First-principles data

Formula	System	Method	Remark	Result
CH$_3$NH$_2$ adsorbate on the Co/Si-terminated CoSi(100) facet	-	detailed balance with unit sticking on optB88-vdW//rev-vdW-DF2	the same calculation in rev-vdW-DF2 missed its lab check on binding energies	log10 of the rate constant for desorption in s⁻¹ at 200 °C 2.4; log10 of the rate constant for desorption in s⁻¹ at 300 °C 4.9; log10 of the rate constant for desorption in s⁻¹ at 400 °C 6.6
gas-phase dissociation SnH3(NMe2)⁺ → SnH2(NMe2)⁺ + H	-	ωB97M-V//ωB97X-D3(BJ)	not checked against measurements	dissociation energy at 0 K 2.19 eV
CH$_3$C(CH$_3$)O* on Co(0001)	-	detailed balance with unit sticking on rev-vdW-DF2	this method missed its lab check on binding energies	log10 of the rate constant for desorption in s⁻¹ at 200 °C 9.0; log10 of the rate constant for desorption in s⁻¹ at 300 °C 10.6; log10 of the rate constant for desorption in s⁻¹ at 400 °C 11.7
TiSi(s) formation via TiCl$_4$(g) + 3 SiH$_2$Cl$_2$(g) → TiSi(s) + 2 SiCl$_2$(g) + 6 HCl(g)	-	r²SCAN+rVV10//rev-vdW-DF2	this method missed its lab check, putting depositions too far uphill	reaction energy without zero-point or thermal corrections 8.38 eV; ΔG at 200 °C with each gas at 1 bar 5.65 eV; ΔG at 300 °C with each gas at 1 bar 5.12 eV; ΔG at 400 °C with each gas at 1 bar 4.59 eV
β-Si3N4(0001) with 6.0 NH2 and 6.0 NH per nm²	band of the rock of NH2 bonded to Si (4 modes per cell) at the reacting site before the step N-H* + Hf(MeCp)2Me(OMe) → N-Hf(MeCp)2(OMe)* + CH4, 1.5 nm² cell	GGA-PBEsol	such values missed their lab check in r2SCAN+rVV10	harmonic freq. (intensity-weighted avg.) 864 cm^-1
HfO$_2$:Ca (3.12 cat%) in the monoclinic P21/c phase with compensating V_O on 1.56% of sites	Hf$_{31}$CaO$_{63}$ SQS supercell, one configuration, matched to the polar phase's (001) plane at -2% biaxial strain, own lowest-energy orientation	r²SCAN	not checked against measurements	shortest pseudocubic lattice parameter 4.933 Å; intermediate axis length of the pseudocubic unit cell 5.146 Å; largest of the three pseudocubic cell lengths 5.373 Å
H adsorbed on clean Mo(110), coverage 21.5 nm⁻²	reaction 1/2 H2(g) → H(surface), 0.84 nm² surface cell	r²SCAN+rVV10	this method missed its lab check	coverage-averaged reaction energy, 0 → this coverage -0.54 eV; average reaction energy from 14.3 per nm² to this coverage -0.01 eV
the gas-phase reaction CH3CH2I → C2H4 + HI	-	CCSD(T)//PBE0-D3(BJ)	the same calculation in ωB97M-V missed its lab check on main-group barriers	activation enthalpy ΔH‡ at 298 K, one step 228.6 kJ mol⁻¹